First-principles data

* reaction Ru(chd)(CO)3* → Ru(cyclo[CH2CHCHCHCHCH])(CO)3* + H* on Ru(0001) precovered with 1.3 chd per nm², 1.59 nm² cell, chd: 1,3-cyclohexadiene: harmonic transition-state theory on optB88-vdW//rev-vdW-DF2 (remark: the same calculation in rev-vdW-DF2 missed its lab check on clean surfaces' barriers; the search may have missed a lower arrangement of the layer; may be too fast, as any rise to the separated fragments isn't counted) log10 of the forward rate constant in s⁻¹ at 200 °C 10.3, log10 of the forward rate constant in s⁻¹ at 300 °C 11.0, log10 of the forward rate constant in s⁻¹ at 400 °C 11.5, common logarithm of the reaction probability per surface collision from the gas phase at 300 °C, layer blocking not included 0.0
* the reaction NHN* → NH* + N* on Ni(111): harmonic transition-state theory on r²SCAN+rVV10//rev-vdW-DF2 (remark: the same calculation in rev-vdW-DF2 missed its lab check on barriers) log10 of the forward rate constant in s⁻¹ at 200 °C 6.8, log10 of the forward rate constant in s⁻¹ at 300 °C 7.7, log10 of the forward rate constant in s⁻¹ at 400 °C 8.3, base-10 logarithm of the per-site reverse rate constant in s⁻¹ at 300 °C and unit coverages -4.3
* O-transfer step from adsorbed CCO to the Rh(211) surface, CCO* → C2* + O*: harmonic transition-state theory on RPBE//rev-vdW-DF2 log10 of the forward rate constant in s⁻¹ at 200 °C -10.4, log10 of the forward rate constant in s⁻¹ at 300 °C -6.5, log10 of the forward rate constant in s⁻¹ at 400 °C -3.7, base-10 logarithm of the per-site reverse rate constant in s⁻¹ at 300 °C and unit coverages -4.1
* N-transfer step from adsorbed CH₃C(CH₃)(O)N to the Cu(111) surface, CH₃C(CH₃)(O)N* → CH₃C(CH₃)O* + N*: harmonic transition-state theory on r²SCAN+rVV10//rev-vdW-DF2 (remark: the same calculation in rev-vdW-DF2 missed its lab check on barriers) log10 of the forward rate constant in s⁻¹ at 200 °C 5.1, log10 of the forward rate constant in s⁻¹ at 300 °C 6.7, log10 of the forward rate constant in s⁻¹ at 400 °C 7.8, base-10 logarithm of the per-site reverse rate constant in s⁻¹ at 300 °C and unit coverages 11.4
* CH₃C* → CH₂C* + H* on the Si-terminated tetragonal MoSi₂(112) surface: harmonic transition-state theory on r²SCAN+rVV10//rev-vdW-DF2 (remark: the same calculation in rev-vdW-DF2 missed its lab check on barriers) log10 of the forward rate constant in s⁻¹ at 200 °C -0.2, log10 of the forward rate constant in s⁻¹ at 300 °C 2.1, log10 of the forward rate constant in s⁻¹ at 400 °C 3.7
* H-transfer step from adsorbed AlHCl₂ to the Ir(111) surface, AlHCl₂* → AlCl₂* + H*: harmonic transition-state theory on rev-vdW-DF2 (remark: this method missed its lab check on barriers; a bond is so stretched that an adsorbate may be little more than its pieces) log10 of the forward rate constant in s⁻¹ at 200 °C 12.0, log10 of the forward rate constant in s⁻¹ at 300 °C 12.2, log10 of the forward rate constant in s⁻¹ at 400 °C 12.4
* step BF* + H* → HF* + B* on the (110) facet of Mo: harmonic transition-state theory on r²SCAN+rVV10//rev-vdW-DF2 (remark: the same calculation in rev-vdW-DF2 missed its lab check on barriers; only an estimate, as no saddle converged) 200 °C forward rate constant per site at unit coverages, log10(k/s⁻¹) -15.3, 300 °C forward rate constant per site at unit coverages, log10(k/s⁻¹) -10.3, 400 °C forward rate constant per site at unit coverages, log10(k/s⁻¹) -6.7, base-10 logarithm of the per-site reverse rate constant in s⁻¹ at 300 °C and unit coverages 7.3
* SiF₂I(ads) → SiF₂(ads) + I(ads) on Si-terminated NiSi₂(111): harmonic transition-state theory on optB88-vdW//rev-vdW-DF2 (remark: the same calculation in rev-vdW-DF2 missed its lab check on barriers) log10 of the forward rate constant in s⁻¹ at 200 °C 5.3, log10 of the forward rate constant in s⁻¹ at 300 °C 6.6, log10 of the forward rate constant in s⁻¹ at 400 °C 7.4, base-10 logarithm of the per-site reverse rate constant in s⁻¹ at 300 °C and unit coverages 6.7
* reaction chain-C6* → 2 CCC* on Al-terminated γ-TiAl(110), chain-C6: a chain of bare carbon atoms: harmonic transition-state theory on RPBE//rev-vdW-DF2 log10 of the forward rate constant in s⁻¹ at 200 °C -1.1, log10 of the forward rate constant in s⁻¹ at 300 °C 1.5, log10 of the forward rate constant in s⁻¹ at 400 °C 3.3, base-10 logarithm of the per-site reverse rate constant in s⁻¹ at 300 °C and unit coverages -3.6
* SiCl₂F₂* → SiCl₂F* + F* on the Si-terminated tetragonal WSi₂(112) surface: harmonic transition-state theory on rev-vdW-DF2 (remark: this method missed its lab check on barriers) log10 of the forward rate constant in s⁻¹ at 200 °C 1.9, log10 of the forward rate constant in s⁻¹ at 300 °C 3.7, log10 of the forward rate constant in s⁻¹ at 400 °C 5.0, base-10 logarithm of the per-site reverse rate constant in s⁻¹ at 300 °C and unit coverages -6.5, log10 of the probability of reaction per surface impingement from the gas at 300 °C -9.8
* splitting of CH₃CH(CH₃)NC(CH₂)NCH(CH₃)CH₃* into CH₃CH(CH₃)NCCH₂* and CH₃CH(CH₃)N* on the CoSi₂(111) surface with silicon as the outermost layer: harmonic transition-state theory on optB88-vdW//rev-vdW-DF2 (remark: the same calculation in rev-vdW-DF2 missed its lab check on barriers) log10 of the forward rate constant in s⁻¹ at 200 °C 4.7, log10 of the forward rate constant in s⁻¹ at 300 °C 6.4, log10 of the forward rate constant in s⁻¹ at 400 °C 7.5, base-10 logarithm of the per-site reverse rate constant in s⁻¹ at 300 °C and unit coverages 4.5
* scission of surface-bound Al(C₂H₅)₂Br into surface-bound Al(C₂H₅)Br and C₂H₅ on the Al/Sc termination of Al₃Sc(111): harmonic transition-state theory on RPBE//rev-vdW-DF2 log10 of the forward rate constant in s⁻¹ at 200 °C 5.4, log10 of the forward rate constant in s⁻¹ at 300 °C 6.6, log10 of the forward rate constant in s⁻¹ at 400 °C 7.4, base-10 logarithm of the per-site reverse rate constant in s⁻¹ at 300 °C and unit coverages 6.2, log10 of the probability of reaction per surface impingement from the gas at 300 °C -6.5